Task: estimate the HSE06 result for the (010) Ti13Ni2 surface (P-1, No. 2) (12.8 Å film).
Answer: work function 3.36 eV

Q: What does r2SCAN give for the (10-10) Sc2ZrO surface (P63/mmc, No. 194) (8.2 Å film)?
A: The work function is 2.89 eV.

Q: What does HSE06 give for the (010) Sc2Pt4AlGe surface (Amm2, No. 38) (7.0 Å film)?
A: The work function is 3.92 eV.

Task: estimate the HSE06 result for the (100) PdGaAl surface (I4mm, No. 107) (10.0 Å film).
Answer: work function 4.41 eV

Task: estimate the PBEsol result for a (110)-oriented slab of BeSnSb2 (about 11 Å thick (on the ordered crystal's own axes)).
Answer: work function 4.62 eV

Q: What does r2SCAN+rVV10 give for the (101) surface of TiZn (P4/mmm) (4.5 Å film)?
A: The work function is 4.37 eV.

Task: estimate the HSE06 result for the (100) surface of PdAu (Pmma) (4.7 Å film) (remark: doubtful: the k-mesh, or the interpolation on it, may be too coarse).
Answer: work function 5.35 eV

Task: estimate the r2SCAN+D3(BJ) result for a free-standing 2D crystal of NbV3Te8 (R-3m, No. 166) (1 layer) (remark: doubtful: the cells may differ in a second way, such as a distortion that only some of them made, so their differences needn't come from the stated change).
Answer: work function 4.84 eV

Task: estimate the vdW-DF3-opt2 result for the (101) TiNb4Ge3 surface (I4/mcm, No. 140) (11.2 Å film).
Answer: work function 4.35 eV

Task: estimate the r2SCAN+D3(BJ) result for the (100) Sr2Cu3O5 surface (Cmmm, No. 65) (7.8 Å film).
Answer: work function 4.27 eV

Q: What does PBEsol give for the (11-20) Hf3ZrC2N2 surface (R3m, No. 160) (8.1 Å film)?
A: The work function is 3.26 eV.

Q: What does PBEsol give for a (010)-oriented slab of Ir2MnTe6 (about 8 Å thick (on the ordered crystal's own axes))?
A: The work function is 4.76 eV.

Q: What does LDA give for the (100) surface of SrAg4 (I4/mmm) (8.6 Å film)?
A: The work function is 3.72 eV.

Task: estimate the r2SCAN result for the (001) surface of ScNi8P2 (C2/m) (20.2 Å film).
Answer: work function 4.59 eV

Task: estimate the PBEsol result for the (100) InAu3Sn surface (Pmmn, No. 59) (5.5 Å film).
Answer: work function 4.61 eV

Task: estimate the r2SCAN result for the (001) Ti2ZnN surface (Cmcm, No. 63) (6.2 Å film).
Answer: work function 3.84 eV

Task: estimate the PBEsol result for Cd substituting for Al in a sheet of MgAl2Se4 (1 in 8) (remark: doubtful).
Answer: work function 5.84 eV

Q: What does r2SCAN+D3(BJ) give for the (110) Ru2RhAl3 surface (P4/mmm, No. 123) (6.3 Å film)?
A: The work function is 4.78 eV.

Task: estimate the r2SCAN result for the (010) La3Al2Sn2 surface (Immm, No. 71) (6.8 Å film).
Answer: work function 3.51 eV

Task: estimate the HSE06 result for a (0001) film of Rh2Ni3 (about 10 Å thick ({111} on the underlying cubic axes)).
Answer: work function 4.28 eV

Task: estimate the HSE06 result for the (101) Y5PtAu4 surface (P4/mmm, No. 123) (6.9 Å film).
Answer: work function 3.29 eV

Q: What does vdW-DF2 give for a (0001)-oriented slab of Mn2Ga2Sn (about 15 Å thick (on the ordered crystal's own axes))?
A: The work function is 4.85 eV.

Q: What does rev-vdW-DF2 give for the (10-10) HfPdSi surface (P-62m, No. 189) (18.9 Å film)?
A: The work function is 4.30 eV.

Task: estimate the r2SCAN+SOC result for the (010) Hf3Pt2PdZnIn2 surface (Amm2, No. 38) (6.4 Å film).
Answer: work function 4.34 eV

Q: What does HISS give for a (110)-oriented slab of Pt3Pd2 (about 8 Å thick ({100} on the underlying cubic axes), with Cu for the outermost Pd)?
A: The work function is 5.31 eV.

Q: What does HISS give for a (010) film of CrIrNi (about 8 Å thick (on the ordered crystal's own axes), with V for the outermost Cr)?
A: The work function is 5.15 eV.

Q: What does HSE12s give for the (11-20) surface of PtCoGe (P3m1) (6.1 Å film) (remark: doubtful)?
A: The work function is 4.79 eV.

Q: What does MGGAC give for the (001) PdSbF6 surface (Fm-3m, No. 225) (12.5 Å film)?
A: The work function is 6.40 eV.

Task: estimate the PBEsol result for the (101) Mg3IrAu2 surface (P4/mmm, No. 123) (15.0 Å film).
Answer: work function 4.04 eV

Task: estimate the r2SCAN result for the (110) zircon-type TmCrO4 surface (5.0 Å film) (remark: doubtful).
Answer: work function 5.49 eV

Q: What does rev-vdW-DF2 give for the (100) YCoRuGe2 surface (I-4m2, No. 119) (10.1 Å film)?
A: The work function is 4.60 eV.

Q: What does r2SCAN give for the (110) surface of Pd2InAl (P4/mmm) (13.0 Å film)?
A: The work function is 4.65 eV.